Simulation summary

alpha-AlF3 (01-12), 5-fold coordinated site, reaction Al* + 3 F* + 2 PEt3(g) → Al vacancy + AlF3(PEt3)2(g) at a top Al atom (originally bonded to 5 F), simulation cell with a 1.92 nm² cross-section parallel to the surface
functional: HSE06-D3(BJ)//r²SCAN+rVV10
remark: not checked against measurements
ΔE_rxn per atom removed (overall reaction): 2.81 eV

SnF4 (001) surface, reaction Sn* + 4 F* + 2 PEt3(g) → Sn vacancy + SnF4(PEt3)2(g) at a top Sn atom (originally bonded to 6 F), simulation cell with a 1.65 nm² cross-section parallel to the surface
functional: rev-vdW-DF2//r²SCAN+rVV10
remark: not checked against measurements
ΔE_rxn per atom removed (overall reaction): 0.59 eV